r2SCAN gives Hf₃Si₂N₆ in P3̄m1 a volume per atom of 11.7 Å³ per atom. r2SCAN gives the (130) face of L13 CuPt₃ a γ_surf of 1.96 J m-2. r2SCAN predicts that ZrHfO₄ in P4̄m2 has a volume per atom of 11.2 Å³ per atom. r2SCAN gives PtNa₂H₆ in Fm3̄m a r2SCAN electronic dielectric constant of 3.13. HSE (25% exact exchange in Si, 33% in Ge) defect energies with mass action gives boron-doped silicon grown at 1200 °C with a dopant concentration of 10^19.45 cm⁻³ (remark: in holes, at the solubility limit) a common logarithm of the doping limit per cubic centimetre of 19.68. HSE06 predicts that PrBS₃ in Pna2₁ (remark: 4f levels left out) has a calculated Eg^dir of 3.42 eV. r2SCAN gives Ga₈Ir₃Ho₃ in Immm (remark: 4f moments left out) a total magnetic moment per atom of 0.00 μ_B/atom. r2SCAN gives CuTmS₂ in P3m1 (remark: 4f moments left out) a total magnetic moment per atom of 0.00 μ_B/atom. PBEsol gives MgO: MgO with 2 B, 1 C and 2 O added, and 2 Mg removed, structure 4a9028 an E − E_start of -9.81 eV. HSE06 predicts that Zn₂NaKP₂ in P3̄m1 has a calculated Eg^dir of 1.91 eV. PET-MAD corrected by r²SCAN, by classical dynamics predicts that ZrBa₃O₅ in P4/mmm (element: O, temperature: 1200, vacancies: 2) has an activation energy for O diffusion with 2% O vacancies from MD with a DFT-corrected potential of 0.82 eV. r²SCAN+rVV10 gives Ti4Bi2H in I4/mmm a volume per atom of 17.4 Å³ per atom. r2SCAN gives wurtzite AlSb a crystal density of 4.19 g/cm3, an energy above the convex hull of competing phases of 8 meV per atom and an E_coh of 3.33 eV per atom. As measured, AlSb (F-43m) has a cohesive energy of 3.6 eV per atom (enthalpy of atomisation). As measured, AlSb (cubic, F-43m) has a density of 4.26 g/cm³ (298 K). PBE predicts that the (311) face of IrMgLa₂ in Fm3̄m has a γ_surf of 0.36 J m-2. PBEsol gives orthorhombic Ni₃Sb a crystal density of 9.97 g/cm3 and a total DOS at the Fermi energy of 0.73 per eV per atom. LDA gives TiC on nitride planes Al·Al·Al·Al·Al·Al·Al·Al·Al·Al·Al·Al·Al·Al on GaN at −2% strain, In in channel plane 4 (remark: planes in order from the GaN) a 2DEG sheet density of 21.3 10¹²/cm², a ⟨ΦB⟩ of 2.44 eV, a minimum rumpling of a nitride plane of 0.58 angstrom, a depth of the 2DEG in the channel of 7.74 angstrom and an intersubband energy separation ΔE of 1.16 eV.